DFT results

the gas-phase dissociative electron attachment e⁻ + AlBrI2 → AlI2 + Br⁻ was studied in CCSD(T)//ωB97X-D3(BJ) (remark: not checked against measurements), where its 0 K thermochemical limit for the reaction equals 0.86 eV.
the reaction GeF4(OH2)(g) + e⁻ → GeF3(OH2)⁺(g) + F⁻(g) + e⁻ was studied in ωB97M-V//ωB97X-D3(BJ) (remark: not checked against measurements), where its 0 K thermochemical limit for the reaction equals 9.56 eV.
the gas-phase dissociative electron attachment e⁻ + CHCl=CHCl → CHClCH⁻ (as loosely held pieces) + Cl (parent molecule: (Z)-1,2-dichloroethylene) was studied in ωB97M-V//ωB97X-D3(BJ) (remark: not checked against measurements), where its 0 K thermochemical limit for the reaction equals 0.85 eV.
Within ωB97M-V//ωB97X-D3(BJ), the gas-phase dissociative electron attachment e⁻ + InCl3(NHMe2) → InCl2(NHMe2) + Cl⁻ (remark: not checked against measurements) is found to have a 0 K thermochemical limit for the reaction of 0.51 eV.